Calculated properties

GeRuSm in #129 | r2SCAN meta-GGA | mass density 8.71 g cm⁻³ | ΔE vs. competing phases 33 meV per atom | electronic density of states at the Fermi level N(E_F) 0.70 per eV per atom
Hg2O4S4 in #2 | r²SCAN+rVV10 | net spin moment 0.00 μB per atom
Al16Co9GaInRu9 in #47 | r2SCAN meta-GGA | mass density 7.53 g cm⁻³ | ΔE vs. competing phases 30 meV per atom | cohesive energy 5.07 eV atom⁻¹ | electronic density of states at the Fermi level N(E_F) 0.28 per eV per atom
N4ScTi5 in #12, (11-2) surface | r2SCAN meta-GGA | surface energy per unit area 1.72 J/m²